Computed values

We ran HSE06 on Si on the Al site neighboring a vacant Al site in AlN (net spin 1 μB at charge -1 and 0 μB at charge -2, in a metastable form at charge -1) (remark: such energies were too low in their lab check) and found that its vertical photoluminescence energy for electron capture at charge -1 is 2.35 eV, its vertical electron photoionization energy of the defect in charge state -2 is 3.88 eV, its vertical luminescence energy for valence-band hole capture, initial defect charge -2 is 1.71 eV and its vertical hole photoionization energy of the defect in charge state -1 is 3.24 eV.
When Mg on the Si site neighboring a native C interstitial in 4H-SiC (on the quasi-cubic site of Si, net spin 1 μB at charge +1 and 0 μB at charge 0, in a metastable form at charge 0) is calculated with DD-r2SCAN (remark: it has rearranged away from the named sites; such values missed their lab check), the vertical photoluminescence energy for electron capture at charge +1 is 1.48 eV, the vertical electron photoionization energy of the defect in charge state 0 is 3.00 eV, the vertical luminescence energy for valence-band hole capture, initial defect charge 0 is 0.51 eV and the vertical hole photoionization energy of the defect in charge state +1 is 2.03 eV.